Simulation summary

the study of a defect (r2SCAN, against HSE06's band edges, with one trapped carrier's self-interaction removed) run on Al4Mg3O9 [P-1], interstitial copper finished: defect formation energy at mid-gap under the most favorable growth conditions = 3.13 eV, Cu_i formation energy (EF at midgap, elemental Cu reference) = 3.13 eV
HSE run on Ba8BiV15O64Se8 [Pm] finished: theoretical bandgap = 2.91 eV
the study of adsorption in BEEF-vdW (on RPBE's structures) run on Nb7Pd14PtAu5 [Cm], (001) surface, slab: large finished: Bayesian error estimate for the OH adsorption energy (BEEF-vdW) = 0.13 eV
r²SCAN run on SnTiNi2 (111) [P4/mmm], no spin finished: surface energy = 1.27 J m-2